DFT results

## (110) CrMn2Si surface (Fm-3m), d_slab = 3.9 Å
r2SCAN results
remark: doubtful
electronic density of states near the Fermi level (within about 0.2 eV): 0.622 states/eV per atom
degree of spin polarisation around E_F: 17.05 %
maximum local spin moment: 2.894 μ_B